ωB97X-D3(BJ) gives gaseous HfCl3(NC4H8)⁻ (doublet, anion of: trichloro(pyrrolidino)hafnium) a largest Cl-Hf-N angle of 137 degrees.